orthorhombic Pt1 Si1 Ta1 (Pnma) / HSE06, intrinsic part, bands filled at 300 K / spin Hall conductivity in HSE06 73 ħ/e S/cm / spin Hall conductivity in HSE06 with the spin along its own flow 86 ħ/e S/cm
tetragonal ordered Mg₀.₇₅Zn₀.₂₅Te (I-42m) / r2SCAN / formation energy -0.93 eV/atom
rhombohedral Cr1 Lu3 Mg2 S8 (R-3m) / r2SCAN / volume 22.3 Å³/atom
chalcopyrite CuAlSe₂ / r²SCAN with independent particles and HSE06's gap, at long wavelengths / long-wave birefringence by independent particles 0.018 / long-wave refractive index by independent particles 2.50; vs experimental value: refractive index = 2.6 (chalcopyrite)